Formula  Space group  Method  Shear modulus G [GPa]  E-modulus [GPa]
cesium hafnium tantalum nitride (Cs2Hf4Ta2N9)  C2/m  r2SCAN+rVV10  56  145
hafnium tantalum carbide (HfTa2C3)  Immm  PBEsol  224  543
Ir6Pt2B8IBr2  P-1  r2SCAN  22  57
Sc2TaC2Br  P-3m1  r2SCAN  86  213